First-principles data

[r2SCAN meta-GGA] Y2HgO4 [C2/m], (201) surface: specific surface energy = 0.70 J m-2
[r2SCAN meta-GGA] V₈ZnCa₇O₁₆ [C2/m, No. 12], (121̄)-oriented surface (remark: may be polar): specific surface energy = 1.02 J m-2
[r2SCAN meta-GGA] PtNi₇Si₈ [P1̄, No. 2], (112̄)-oriented surface, spin polarisation off: specific surface energy = 1.77 J m-2
[r2SCAN meta-GGA] LuY17Bi6O36 [P1], (001) surface: specific surface energy = 0.95 J m-2
[r2SCAN meta-GGA] CoFe₉Mn₃ [P1, No. 1], (041̄)-oriented surface: specific surface energy = 2.35 J m-2
[r2SCAN meta-GGA] GaMgGeN₃ [Cc, No. 9], (310)-oriented surface: specific surface energy = 2.06 J m-2
[r2SCAN meta-GGA] TcSc₃ [P6₃/mmc, No. 194], (112̄2)-oriented surface (remark: perhaps lowered by a distortion): specific surface energy = 1.19 J m-2
[r2SCAN meta-GGA] C14 Ni₃Ti₂Si, (0001)-oriented surface: specific surface energy = 2.13 J m-2
[r2SCAN meta-GGA] Zr2ZnGa2 [P4/mbm], (310) surface: specific surface energy = 1.63 J m-2
[r2SCAN meta-GGA] Nb₅Ta₄Ti₂ [P1̄, No. 2], (021̄)-oriented surface: specific surface energy = 2.37 J m-2
[r²SCAN+rVV10] HfNi₂Sb [P6₃/mmc, No. 194], (101̄1)-oriented surface, spin polarisation off: specific surface energy = 2.05 J m-2
[r2SCAN meta-GGA] Zn₄MgO₅ [Cmc2₁, No. 36], (010)-oriented surface: specific surface energy = 1.16 J m-2
[r2SCAN meta-GGA] spinel nickel germanate, (310)-oriented surface: specific surface energy = 1.82 J m-2
[r2SCAN meta-GGA] Zn₂PdTi₃ [P4mm, No. 99], (001)-oriented surface: specific surface energy = 1.82 J m-2
[r2SCAN meta-GGA] Sc2Ge [Pnma], (201) surface (remark: perhaps lowered by a distortion): specific surface energy = 1.44 J m-2
[r2SCAN meta-GGA] Ti₂Si [P6̄2m, No. 189], (213̄1)-oriented surface: specific surface energy = 2.38 J m-2